the gas-phase reaction Co(MeCp)(cod) → Co(cod) + MeCp (cod: 1,5-cyclooctadiene) was studied in a collision-limit estimate on CCSD(T)//PBE0-D3(BJ) (remark: not checked against measurements; the program warned about an electronic state), where its log10 of an upper bound on the high-pressure rate constant in s⁻¹ at 200 °C equals -32.1, its log10 of an upper bound on the high-pressure rate constant in s⁻¹ at 300 °C equals -22.8 and its log10 of an upper bound on the high-pressure rate constant in s⁻¹ at 400 °C equals -16.2.
The recoil ejection of Si from the surface of H/Si(100)-(2×1) (two H per dimer, one on each atom) (kick along the outward normal to the Si atom, which has 4 Si-Si bonds to the surface and lies 2.61 Å below the highest atom, 1.18 nm² cell at 0 K) was studied in HSE06 on r2SCAN geometries (remark: the same calculation in r2SCAN missed its lab check on differences between elements' cohesive energies), where its ΔE for removal of neutral Si to infinity (all atoms frozen) equals 9.27 eV.
Within r²SCAN, interstitial H near the interface of amorphous Al2O3 on amorphous InGa3Zn2O8 (0.6 Å into the amorphous InGa3Zn2O8 from interface 1, bonded to 1 O at charge +1, bonded to 1 Zn at charge -1, Fermi level at the VBM of amorphous InGa3Zn2O8, against H2 molecules) (remark: one site in one model; not checked against measurements) is found to have a formation energy, charge state +1 of -2.14 eV, a formation energy, charge state 0 of 2.08 eV and a formation energy, charge state -1 of 2.92 eV.
Within r²SCAN, interstitial Br in W [Im-3m] (most stable site, Br next to 5 W, host W displaced off the lattice sites) (remark: rough, from a coarse k-mesh) is found to have a defect relaxation volume of 25.0 Å³.